Simulation summary

VNiPt4 [C2/m] by r2SCAN => ΔE_f -0.33 eV per atom
Pb12Ta9O20F29 [I4/m] by r2SCAN => ΔE_f -2.88 eV per atom
MnFeCl4 [C2/m] by r2SCAN+U+rVV10 => ΔE_f -1.42 eV per atom
YBiTeO6 [P-31c] by r2SCAN => ΔE_f -1.93 eV per atom
Ca2CuAl2 [Immm] by r2SCAN => ΔE_f -0.25 eV per atom
Ba2Zn5Ga3 [P-4m2] by r2SCAN => ΔE_f -0.32 eV per atom
Hf2Ni9Ga [P4/mmm] by r2SCAN => ΔE_f -0.42 eV per atom
CuAu14Al [Amm2] by r2SCAN => ΔE_f -0.05 eV per atom
Sr3Ir2Sb3 [Cmcm] by r2SCAN+rVV10 => ΔE_f -0.81 eV per atom
KEuFe4P4 [P4/mmm] by r2SCAN => ΔE_f -0.65 eV per atom
TlAsF4 [C2] by r2SCAN => ΔE_f -2.16 eV per atom
Mg5RhIn2 [I4/mmm] by r2SCAN => ΔE_f -0.20 eV per atom
AgHg2I5 [P1] by r2SCAN+rVV10 => ΔE_f -0.28 eV per atom
TlAlO2 [R32] by r2SCAN => ΔE_f -2.33 eV per atom
Ca3Mg2Al [P4/mmm] by r2SCAN => ΔE_f -0.13 eV per atom
Sr3Ni2Ga3 [C2/m] by r2SCAN => ΔE_f -0.39 eV per atom
SrSbAs [Cm] by r2SCAN+rVV10 => ΔE_f -0.85 eV per atom
Ce3Ti2N6 [I4/mmm] by r2SCAN => ΔE_f -1.76 eV per atom
Sc4InBiN2 [P-6m2] by r2SCAN => ΔE_f -1.31 eV per atom
KCd2SbBr8 [P2/m] by r2SCAN+rVV10 => ΔE_f -1.00 eV per atom
Cr2CoIr [Pmm2] by r2SCAN => ΔE_f 0.01 eV per atom
NaSrCoH6 [F-43m] by r2SCAN => ΔE_f -0.48 eV per atom
ScCrPoO6 [P-31c] by r2SCAN => ΔE_f -2.04 eV per atom
TiNbMn2 [P4/mmm] by r2SCAN => ΔE_f -0.05 eV per atom
RuRh4 [R-3m] by r2SCAN => ΔE_f 0.01 eV per atom
hexagonal Fe3Sn by r2SCAN => ΔE_f 0.06 eV per atom
RuIrGaGe [F-43m] by r2SCAN => ΔE_f -0.30 eV per atom
CuAs4S3Cl [Pbcm] by r2SCAN+rVV10 => ΔE_f -0.28 eV per atom
HgPaCl2 [R-3m] by r2SCAN+rVV10 => ΔE_f -1.36 eV per atom
Cs(NH3)2Se [Cmcm] by r2SCAN+rVV10 => ΔE_f -0.51 eV per atom
Na2TlNp3Se6 [C2/m] by r2SCAN+rVV10 => ΔE_f -1.59 eV per atom
TiNi6Al5 [Immm] by r2SCAN => ΔE_f -0.64 eV per atom